* InP, vanadium substitutional on In: DD-RSH-CAM minimum V–P interatomic distance in charge state 0 2.43 Å, off-center displacement of V (charge state 0) 0.06 Å, minimum V–P interatomic distance in charge state -1 2.48 Å, off-center displacement of V (charge state -1) 0.09 Å